DFT results

Ru6CoNi3 in P4mm (-2.4% biaxial strain parallel to (001)) was studied in SOGGA, where its DOS within ~0.2 eV of EF equals 1.313 states/eV per atom and its spin polarization P close to the Fermi level equals -3.78 %.